DFT results

Task: estimate the ωB97M-V/SMD//B3LYP-D4 with no outer waters result for the aqueous species Pt(C3H4N2)2(H2O)2²⁺ (square planar, singlet, ligand bound by 2 ring N, protonated at ring N ×2; ligand, in any protonation state: imidazole).
Answer: intrinsic atomic orbital charge on Pt 0.86 e, mean intrinsic atomic orbital charge per imidazole ligand 0.36 e, mean intrinsic atomic orbital charge per water ligand 0.21 e and intrinsic atomic orbital charge on the most positive H 0.453 e

Task: estimate the r2SCAN+rVV10 result for a 2-atom magnesium cluster on the bare (0001) face of β-Si3N4 (lowest-energy 3D or upright configuration) (remark: the surface is metastable, as it has a lower form).
Answer: shortest Mg-Mg distance within the cluster 2.96 Å, shortest distance to a surface N atom 2.17 Å, net Bader charge on the cluster 1.70 e, net Hirshfeld spin moment on the cluster 0.0 μB and adhesion energy against the free cluster frozen in this shape (positive if bound) 3.55 eV

Q: What does r2SCAN give for a free-standing 1.04 nm thick (111) film of purple plague (AuAl2) (Fm-3m) (conduction along [10-1] at 300 K, partitioned by atomic-sphere projection weights, slab of 9 atomic layers cleaved to leave Al 0.87 Å above the underlying Au plane on each face)?
A: The share of the ballistic conductance (layer 1 from the top, Al) is 8.3 %, the share of the ballistic conductance (layer 2 from the top, Au) is 19.7 %, the share of the ballistic conductance (layer 3 from the top, Al) is 5.4 %, the share of the ballistic conductance (layer 4 from the top, Al) is 6.3 % and the share of the ballistic conductance (layer 5 from the top, Au) is 20.8 %.

Q: What does BEEF-vdW on rev-vdW-DF2 geometries give for an ordered monolayer of the thiol C11H24OS (R-SH → RS* + ½ H2, R = 11-hydroxyundecyl) on clean Al(111) (4.84 molecules per square nanometre, with 1 in the computational cell) (remark: not checked against measurements)?
A: The work function of the uncoated surface is 4.32 eV.